Simulation summary

crystal & symmetry & functional & net magnetic moment μ [μB/atom] \\
\hline
Li4PtSn & P6/mmm & DFT (r2SCAN) & 0.0 \\